DFT results

At the HSE06 level, a strontium–hafnium defect pair (Sr_La–Hf_Al) in rhombohedral perovskite LaAlO3 (most stable geometry for each charge state) (remark: rough, as the host's stress is far from linear; not checked against measurements) shows a d(E_T − E_V)/dp, +2/+1 level of -7 meV/GPa and a rate of change with pressure of E_C − E_T for the (+2/+1) level of -2 meV/GPa. According to PBEsol + non-self-consistent spin-orbit coupling on rescaled r2SCAN geometries, a freestanding [110]-oriented nanowire, 1.18 nm in diameter, of OsSi (Pm-3m, no. 221) (36 atoms/cell, cell formula Os18Si18, 300 K, I ∥ wire axis) (remark: not checked against measurements; functionals differ widely on its moments; its moments gain little, and may vanish with more k-points) has a ballistic conductance at E − E_F = -0.2 eV of 6.02 G₀, a ballistic conductance at E − E_F = -0.1 eV of 7.09 G₀, a ballistic conductance at E − E_F = +0.1 eV of 7.03 G₀ and a ballistic conductance at E − E_F = +0.2 eV of 5.91 G₀. At the r2SCAN ΔSCF level, a W atom (bonded to 10 W at 2.57 to 3.20 Å and 2 Hf at 3.22 to 3.56 Å; 2.0 Å from the defect's centre; in the electrode's outer plane) at an O vacancy (1.9 Å into the monoclinic HfO2(010) from the electrode's outer plane) in a stack of monoclinic HfO2(010) between W(110) electrodes with 5.6 more O per nm² (remark: atoms' shifts narrowly missed their lab check; one small model of the interface) shows a W 4f7/2 core-electron binding energy (CEBE) from the Fermi level, with one-line calibration to experiment of 30.63 eV and a ΔE_B(W 4f) relative to the electrode-interior average without the defect of -0.47 eV. At the GGA-PBEsol level, a carbon interstitial defect in Cu2Al3 (P-3m1, no. 164) (with one Cu atom displaced off-site) (remark: not checked against measurements; a lower pair with a displaced host atom isn't counted) shows a formation energy above that of the most favorable C site, at the Cu-rich extreme where the formation energy of a native defect falls to zero of 0.30 eV, a formation energy above that of the most favorable C site, at the Al-rich extreme where the formation energy of a native defect falls to zero of 0.69 eV and a formation energy above that of the most favorable C site, for chemical potentials at the middle of their allowed range of 0.49 eV. According to r²SCAN, an O atom (bonded to 1 In, 1 Ga and 1 Zn; 1.80 Å from the defect) at interstitial H (charge -1; as a hydroxyl; nearest metals Zn at 2.4 Å, In at 2.5 Å, Zn at 2.6 Å, Zn at 3.0 Å and In at 3.0 Å) in amorphous In-Ga-Zn oxide (In:Ga:Zn = 2:1:2) (remark: not checked against measurements; a learned potential made the glass; it may ionize in a larger cell; metals trap two of the electrons, and in HSE06 such forms are almost never as stable as charge +1; includes a lasting rearrangement of the glass; without the cell's charged background, about 0.2 eV higher per unit of positive charge; with the core hole its sign may differ) has an initial-state chemical shift of the O 1s binding energy from its mean in the defect-free film of -0.03 eV and an initial-state O 1s core-level binding energy shift relative to the same atom in the defect-free structure of 0.18 eV. At the r2SCAN+rVV10//rev-vdW-DF2 level, the reaction WF6* + H* → WF5* + HF* on W(110) (remark: the same calculation in rev-vdW-DF2 missed its lab check; an adsorbed state has a lower form, perhaps behind a barrier; only an estimate, as no saddle converged; further bonds break past the saddle) shows an activation energy relative to the separately adsorbed reactants of 0.83 eV. According to DD-PBE0 on HSE06 geometries, Mg on Si's site next to N on C's site in 4H-SiC (P63mc) (4H polytype, charge +1, spin 1, on the hexagonal site of C and the quasi-cubic site of Si, about Cs symmetry, nucleus: Si with 4 C at 1.85 to 1.88 Å, 1.85 Å from the atom with the most spin, mean of 2 alike, the higher in isotropic coupling's size of 2 such) has a Voronoi spin population of the atom of 0.001 electrons. At the optB88-vdW//rev-vdW-DF2 level, the reaction Si3H8* → SiH3SiH2* + SiH3* on Si-terminated tetragonal WSi2(112) precovered with 12.9 O per nm² (1.24 nm² cell) (remark: not checked against measurements; the surface itself rearranges; it may split as it lands; may include a further rebuilding of the surface) shows an energy change of the surface reaction, each species adsorbed on its own of -0.02 eV. At the transition-state theory on r2SCAN+rVV10 level, the reaction La-O + NH3 → La-NH2 + H-O of one molecule with one La-O bond in La2O3 glass (one typical site: 2.36 Å bond, attacked La with 6 O neighbors, leaving O with 4 La neighbors, angles to the bond 100°, 120° and 133°) (remark: not checked against measurements; a learned potential made the glass; other bonds change too; may be several orders of magnitude too high; the search is unsure in glasses with a metal; the attacked bond doesn't fully break; a higher saddle may lie on the way; no tunnelling or back reaction) shows a log₁₀ k_eff (effective rate per bond in s⁻¹, equilibrium with 1 bar gas, 25 °C) of -11.4. According to PBE0-D3(BJ)/SMD//B3LYP-D4, the splitting of Si(OSiH3)(OH)F-OSiH3 (model cluster for SiO2) at its Si–O bond by the HF2⁻ anion together with the NH4⁺ cation in aqueous medium (3 extra explicit H2O, [preassociated etchant] = 1 M, associative mechanism) (remark: this method missed its lab check) has a reactant-complex free energy at 25 °C, referenced to the free reactants of 20.3 kJ/mol, a relative free energy ΔG of the adduct IM1 at 25 °C (separated reactants taken as zero) of 23.0 kJ/mol, a ΔG(separated reactants → adduct Int2) at 25 °C of 33.4 kJ/mol, a TS3 free energy vs. free reactants (Si-O bond rupture, 25 °C) of 44.8 kJ/mol and a Gibbs free energy of the product complex relative to the separated reactants at 25 °C of 8.0 kJ/mol. At the r²SCAN level, a Zn atom (bonded to 4 O; 3.64 Å from the defect) at interstitial H (charge +1; as a hydroxyl; nearest metals Zn at 2.4 Å, Zn at 2.5 Å, Zn at 2.6 Å, Zn at 2.7 Å and In at 2.7 Å) in amorphous ternary oxide containing indium and zinc in a mole ratio of 1 to 2 (remark: such values missed their lab check; a learned potential made the glass) shows a ⁶⁷Zn quadrupole coupling constant (C_Q) of 22.7 MHz and an EFG tensor asymmetry of 0.13. At the HSE06 level, a dangling bond on a Si atom back-bonded to three Si, near the interface between SiO2 and Si-strained Si0.75Ge0.25(001) (0.8 Å into the Si0.75Ge0.25 from interface 2, total charge +1, reaction: Si-H → bare Si + H on a nearby anion) (remark: one path at one site in one model; this method missed its lab check) shows an E_FS relative to neutral passivated site + hole at Si0.75Ge0.25 VBM of 2.18 eV.